Simulation summary

We ran DD-RSH-CAM on a Sb substitutional on Se in ordered GeSe0.25S0.75 (P-1) (an ordered alloy) (remark: may be too deep; a less sure level; this method missed its lab check) and found that its (1+/0) level relative to the valence band maximum is 0.11 eV and its (1+/0) level's depth below the conduction band minimum is 1.46 eV.
When the gas-phase ligand exchange MoO2Cl2 + SiF4 → MoO2ClF + SiClF3 is calculated with transition-state theory with Eckart tunneling on CCSD(T)//ωB97X-D3(BJ) (remark: not checked against measurements; its basis overbinds saddles with such heavy atoms, so the barrier is probably too low), the log10 of the high-pressure-limit rate constant (cm³ molecule⁻¹ s⁻¹) at 100 °C is -30.4, the log10 of the high-pressure-limit rate constant (cm³ molecule⁻¹ s⁻¹) at 200 °C is -27.0, the log10 of the high-pressure-limit rate constant (cm³ molecule⁻¹ s⁻¹) at 300 °C is -24.9 and the log10 of the high-pressure-limit rate constant (cm³ molecule⁻¹ s⁻¹) at 400 °C is -23.3.
When a single Ge impurity in carbon-doped silicon oxide (SiCOH) with 25% CH2 bridging (charge +2, Fermi level at mid-gap, mean over cells' lowest sites) is calculated with DFT (r2SCAN) (remark: not checked against measurements; the glass is a bond-switching model), the E_sol (ref. bulk Ge) is 5.26 eV and the insertion energy relative to an isolated Ge atom is 1.39 eV.
When antiparallel (AP) GaSe-type AlSe on PtSe2, stacked AbC AccA from bottom to top (sites lettered from the bottom, anions in capitals, strained to a common lattice) is calculated with DFT-LDA (remark: not checked against measurements), the valence band maximum with respect to the top-surface vacuum level is -5.326 eV and the conduction-band minimum (CBM) measured from the upper-surface vacuum level is -4.175 eV.
When a Ge substitutional on Zn in cubic ZnS (net spin 1 μB at charge +1 and 0 μB at charge 0) is calculated with HISS (remark: such barriers missed their lab check, and real ones can be far lower), the Marcus-theory energy barrier to electron capture, initial charge +1 is 0.54 eV, the classical barrier to hole trapping by the defect in charge state 0, from configuration-coordinate curves is 1.00 eV and the Marcus hole-capture barrier, q = 0 is 0.58 eV.
We ran binary-encounter-Bethe (BEB) theory on G0W0 levels//ωB97X-D3(BJ) on gaseous Cd(OH) (name: hydroxocadmium) (remark: not checked against measurements) and found that its total electron-impact ionization cross section at 10 eV is 0.214 Å², its total electron-impact ionization cross section at 12 eV is 0.706 Å², its total electron-impact ionization cross section at 15 eV is 1.50 Å², its total electron-impact ionization cross section at 20 eV is 2.78 Å², its total electron-impact ionization cross section at 30 eV is 4.81 Å² and its total electron-impact ionization cross section at 50 eV is 6.60 Å².
When the removal of one surface atom as GeF2(g) on F-exchanged Ge(111):H (one H per top Ge atom) with 4.8 H per nm² converted to F (1.25 nm² cell) is calculated with r2SCAN+rVV10 (remark: not checked against measurements; an upper bound), the ΔE_rem (minimum over sites found, any ligands supplied by the surface) is 3.44 eV.
We ran LAK on r2SCAN geometries on an O atom (bonded to 3 Ga at 1.85 to 1.96 Å) in amorphous Ga-Zn-O with Ga:Zn = 5:1 (defect-free, quenched sample 6) (remark: such values missed their lab check; a learned potential made the glass) and found that its oxygen-17 quadrupolar coupling C_Q is 3.32 MHz.